Calculated properties

1. rutile TiO2 (P42/mnm), (001) surface, 8.9 Å film: WC electron affinity 4.0 eV; vs lab value: TiO2 (rutile, P42/mnm): electron affinity = 3.9 eV (approximate)
2. AsClInLu, neutral As antisite on the In site (As_In) in a sheet, 36-atom cell: WC (remark: doubtful) electron affinity 3.4 eV
3. γ-stannous fluoride(001) surface (#92), 12.4 Å film: MS2 electron affinity 2.4 eV
4. 6H-zinc sulfide(10-10) surface, 7.8 Å film: r²SCAN electron affinity 3.9 eV; vs lab value: ZnS (cubic, F-43m): electron affinity = 3.9 eV (298 K)
5. HfO2 (hafnium oxide) (#61), (001) slab, 5.0 Å film: HSE06@PBE electron affinity 3.6 eV; vs lab value: HfO2 (phase not stated): electron affinity = 2.7 eV
6. Ga6SeTe5, two-dimensional (2D) nanosheet: PBE+D3(BJ) (remark: doubtful) electron affinity 3.8 eV
7. W2S3Se (Pm), sheet, 1 layer: HSE06@PBE (remark: doubtful) electron affinity 3.1 eV
8. MgO (Fm-3m), (001) surface, 6.2 Å film: LDA electron affinity 1.9 eV; vs lab value: MgO (Fm-3m): electron affinity = 1 eV
9. BiSbTe3 (P2/m), sheet, 2 layers: PBE+D3 electron affinity 4.4 eV
10. ordered W0.5Mo0.5O3 (#6), two-dimensional (2D) nanosheet, 2 layers: HSE06@PBE (remark: doubtful) electron affinity 6.5 eV
11. Hf3S5Se (#146), two-dimensional (2D) nanosheet, 1 layer: PBE+D3(BJ) electron affinity 5.1 eV
12. thortveitite-type yttrium disilicate(110) surface, 16.1 Å film: HSE06@PBE electron affinity 1.7 eV